Simulation summary

Task: estimate the rev-vdW-DF2 on r2SCAN+rVV10 geometries result for the reaction Si-O + H2O → Si-OH + H-O of one molecule with one Si-O bond in amorphous TiSi2O6 network (at one 1.61 Å bond picked as typical, with the attacked Si bonded to 4 O, and the leaving O to 2 Si at an angle of 134° to the bond) (remark: barely checked against measurements; a learned potential made the glass; other bonds change too; probably about 0.2 eV too low, to judge by coupled cluster on molecules; the search is unsure in glasses with a metal; includes the molecule's move from another atom, where it may react more easily; the attacked bond doesn't fully break).
Answer: activation barrier (from the molecule's lowest state beside the bond) 2.01 eV

Q: What does a mean-field microkinetic model on rev-vdW-DF2 (worse than guessing on published processes) give for thermal atomic layer deposition of NiSi2 from nickelocene and then Si3H8 on the silicon-terminated NiSi2(111) surface (doses: 10 Pa for 2 s then 100 Pa for 10 s, with 5 s purges) (remark: this model missed its lab check; growth from the precursor alone may be false; the model has no sink for the precursor's carbon, so any that stays limits growth; self-limited growth, off the film's composition)?
A: The net Si growth per cycle (100 °C) is 10 atoms/nm².

Task: estimate the DD-r2SCAN result for a Bi atom occupying an Al lattice site in α-Al₂O₃ (R3̄c, rhombohedral) (net magnetization 1 μB (q = -1), 0 μB (q = -2)) (remark: such values missed their lab check).
Answer: relaxation energy (charge -1, from the geometry of charge -2) 1.63 eV, Huang Rhys factor (charge -1, from the geometry of charge -2) 37, effective phonon energy (charge -1, along the -1/-2 configuration coordinate) 37 meV, relaxation energy (charge -2, from the geometry of charge -1) 1.55 eV, Huang Rhys factor (charge -2, from the geometry of charge -1) 34 and effective phonon energy (charge -2, along the -1/-2 configuration coordinate) 38 meV

Task: estimate the LAK on r2SCAN geometries result for an O atom (bonded to 1 Ga and 3 Zn; 3.91 Å from the defect) at an O vacancy (charge 0; the missing O was bonded to 3 Ga and 1 Zn; nearest metals Ga at 1.6 Å, Ga at 1.7 Å, Ga at 2.1 Å, Zn at 2.4 Å and Ga at 3.1 Å) in amorphous gallium-zinc oxide (1:2 Ga:Zn) (remark: such values missed their lab check; a learned potential made the glass).
Answer: quadrupole coupling C_Q of ¹⁷O 2.32 MHz

Task: estimate the PBEsol result for an ordered alloy with Si substituting for 1 of 8 Ga atoms in GaN (P63mc) (wurtzite structure, neutral Ga7SiN8 cell of symmetry P3m1, in tension along [0001], other stresses relaxed).
Answer: true tensile stress (at 13.8% tensile strain) 23.6 GPa and true tensile stress (at 15% tensile strain) 22.4 GPa

Q: What does PBEsol ΔSCF on r2SCAN+rVV10 geometries give for an N atom (in FN; bonded to F, and to O of the surface) of reacted NF3 (split into FN (on O) and 2 × F (on Zn)) on bare wurtzite ZnO(10-10) (coverage 0.75 per nm²) (remark: not checked against measurements; other products may be lower; less sure, as electrons probably drifted into a level that the hole pulls down; functionals disagree widely)?
A: The core-level N 1s binding-energy shift (relative to N bonded to 3 F in gaseous NF3) is -6.53 eV.

Q: What does HSE06 on r2SCAN+rVV10 geometries give for the tetragonal (P42/nmc) phase of HfO2 doped with In on 6.25% of cation sites, with 1.56% of the O sites vacant for charge compensation (clamped to the polar phase's (111) plane at -2% biaxial strain, in its own lowest orientation, one quasi-random Hf30In2O63 cell) (remark: the same calculation in r2SCAN+rVV10 missed its lab check; the tetragonal cell is distorted, and is tetragonal only on average)?
A: The energy relative to the polar Pca21 film is -8.0 meV per formula unit.

Q: What does DD-RSH-CAM give for a Mn_Zn center in orthorhombic ordered Mg0.5Zn0.5O (Pmc21) (an ordered alloy) (remark: less sure for a partly filled d or f shell; the host's gap may be too wide; this method missed its lab check)?
A: The transition level above valence band (+2/+1) is 0.74 eV, the transition level below conduction band (+2/+1) is 5.00 eV, the transition level above valence band (+1/0) is 2.36 eV and the transition level below conduction band (+1/0) is 3.37 eV.